{"compound": "O4Sn3Zn", "space_group": "Pmm2", "system": "fluorine incorporated on the oxygen sublattice (next to 2 Zn), sublattice concentration 1/16", "method": "SevenNet-l3i5+D3(BJ) (machine-learned potential)", "substitution energy [eV]": -0.6}
{"compound": "HfNZr", "space_group": "Pmn2_1", "system": "carbon incorporated on the nitrogen sublattice, sublattice concentration 1/8", "method": "DFT (PBEsol)", "substitution energy [eV]": 2.0}
{"compound": "KLaO6Ti2", "space_group": "P4/mmm", "system": "barium incorporated on the potassium sublattice, sublattice concentration 1/4", "method": "DFT (PBEsol)", "remark": "doubtful: it includes the strain energy of another functional's geometry", "substitution energy [eV]": -2.0}
{"compound": "InAlN2", "space_group": "P3m1", "system": "Mg substituting for Al, 1 in 9", "method": "rSCAN", "remark": "doubtful: it includes the strain energy of another functional's geometry", "substitution energy [eV]": 2.4}
{"compound": "GeMgN2", "space_group": "R-3m", "system": "carbon incorporated on the nitrogen sublattice, sublattice concentration 1/14", "method": "DFT (PBEsol)", "substitution energy [eV]": 3.8}
{"compound": "MoS4Sn", "space_group": "P-6m2", "system": "copper incorporated on the tin sublattice, sublattice concentration 1/4", "method": "PBE+D3(BJ)", "substitution energy [eV]": 1.0}
{"compound": "AsNbP", "space_group": "C2/m", "system": "selenium incorporated on the phosphorus sublattice, sublattice concentration 1/12", "method": "DFT (PBE)", "remark": "doubtful: it includes the strain energy of another functional's geometry", "substitution energy [eV]": 0.2}
{"compound": "HfSc3N4", "space_group": "Pm-3m", "system": "O substituting for N (next to 2 Hf and 4 Sc), 1 in 16", "method": "DFT (PBE)", "substitution energy [eV]": -2.1}
{"compound": "HfS2Se2Sn", "space_group": "P3m1", "system": "antimony incorporated on the sulfur sublattice (next to 3 Hf), sublattice concentration 1/8", "method": "PBE+D3(BJ)", "substitution energy [eV]": 3.1}
{"compound": "β-Ag2Se", "system": "tellurium incorporated on the selenium sublattice, sublattice concentration 1/8", "method": "LAK", "remark": "doubtful: it includes the strain energy of another functional's geometry", "substitution energy [eV]": 0.2}
{"compound": "GaS", "system": "tellurium incorporated on the sulfur sublattice in a sheet, sublattice concentration 1/18", "method": "DFT-LDA", "remark": "doubtful: it includes the strain energy of another functional's geometry", "substitution energy [eV]": 1.1}
{"compound": "In6P3SbAs2", "space_group": "P31m", "system": "O substituting for P, 1 in 9", "method": "DFT (PBEsol)", "remark": "doubtful", "substitution energy [eV]": -0.8}
{"compound": "Al5As4P", "space_group": "R3m", "system": "sulfur incorporated on the phosphorus sublattice, sublattice concentration 1/4", "method": "MACE-MPA-0 (machine-learned potential)", "substitution energy [eV]": -0.3}
{"compound": "SSe5Sn3", "space_group": "P3m1", "system": "chlorine incorporated on the sulfur sublattice, sublattice concentration 1/4", "method": "DFT-LDA", "remark": "doubtful: it includes the strain energy of another functional's geometry", "substitution energy [eV]": -0.7}
{"compound": "Al2AsSb", "space_group": "P2", "system": "Ga substituting for Al (site 2 of 2), 1 in 12", "method": "DFT-LDA", "substitution energy [eV]": 0.2}
{"compound": "N2NbTa", "space_group": "Cm", "system": "antimony incorporated on the niobium sublattice (site 1 of 2), sublattice concentration 1/6", "method": "DFT (PBE)", "substitution energy [eV]": 5.3}
{"compound": "8H-ZnS", "space_group": "P63mc", "system": "Cl substituting for S (site 1 of 4), 1 in 24", "method": "DFT-LDA", "remark": "doubtful: it includes the strain energy of another functional's geometry", "substitution energy [eV]": 1.9}
{"compound": "β-AuTi3", "system": "silver incorporated on the gold sublattice, sublattice concentration 1/8", "method": "DFT-LDA", "remark": "doubtful: it includes the strain energy of another functional's geometry", "substitution energy [eV]": 1.5}
{"compound": "Al2Ir", "space_group": "P4/mmm", "system": "tin incorporated on the aluminum sublattice, sublattice concentration 1/16", "method": "rev-vdW-DF2", "substitution energy [eV]": 1.1}
{"compound": "CdIn2O4", "space_group": "I4_1/amd", "system": "phosphorus incorporated on the oxygen sublattice, sublattice concentration 1/16", "method": "DFT (PBEsol)", "substitution energy [eV]": 4.9}
{"compound": "3R-AgGaO2", "system": "sulfur incorporated on the oxygen sublattice, sublattice concentration 1/14", "method": "r²SCAN+rVV10", "remark": "doubtful: it includes the strain energy of another functional's geometry", "substitution energy [eV]": 2.9}
{"compound": "α-N4Si3", "space_group": "P31c", "system": "carbon incorporated on the nitrogen sublattice (site 1 of 4), sublattice concentration 1/16", "method": "MACE-MPA-0+D3(BJ) (machine-learned potential)", "substitution energy [eV]": 2.9}
{"compound": "C15 Al2Ca", "space_group": "Fd-3m", "system": "cadmium incorporated on the aluminum sublattice, sublattice concentration 1/32", "method": "PET-OMat-S (machine-learned potential)", "substitution energy [eV]": 0.2}
{"compound": "Si3Ti2Zr3", "space_group": "P6_3/mcm", "system": "tungsten incorporated on the titanium sublattice, sublattice concentration 1/8", "method": "rev-vdW-DF2", "remark": "doubtful: it includes the strain energy of another functional's geometry", "substitution energy [eV]": 0.8}
{"compound": "InAl4Sb5", "space_group": "Cm", "system": "Sn substituting for Al (site 3 of 4), 1 in 12", "method": "DFT (PBEsol)", "remark": "doubtful", "substitution energy [eV]": 0.8}
{"compound": "Ge2Sc2Te5", "space_group": "P-3m1", "system": "calcium incorporated on the scandium sublattice, sublattice concentration 1/8", "method": "DFT (PBE)", "remark": "doubtful: it includes the strain energy of another functional's geometry", "substitution energy [eV]": 0.6}
{"compound": "LaNaOSe", "space_group": "R3m", "system": "chlorine incorporated on the selenium sublattice, sublattice concentration 1/13", "method": "MACE-MPA-0 (machine-learned potential)", "substitution energy [eV]": -0.9}
{"compound": "NbWTe4", "space_group": "P-6m2", "system": "Bi substituting for Te (next to 3 Nb), 1 in 16", "method": "rev-vdW-DF2", "substitution energy [eV]": 1.2}
{"compound": "α-Fe", "system": "substitutional molybdenum, sublattice concentration 1/32", "method": "DFT (PBEsol)", "remark": "doubtful", "substitution energy [eV]": 0.1}
{"compound": "C2NbTi", "space_group": "R-3m", "system": "tungsten incorporated on the titanium sublattice, sublattice concentration 1/7", "method": "DFT (PBEsol)", "substitution energy [eV]": 1.8}
{"compound": "Cr3Si", "space_group": "Pm-3n", "system": "Ge substituting for Si, 1 in 8", "method": "DFT (PBEsol)", "substitution energy [eV]": 0.9}
{"compound": "Cd5S5SeZn", "space_group": "P2", "system": "chlorine incorporated on the sulfur sublattice (site 2 of 3), sublattice concentration 1/10", "method": "r2SCAN meta-GGA", "remark": "doubtful: it includes the strain energy of another functional's geometry", "substitution energy [eV]": 0.8}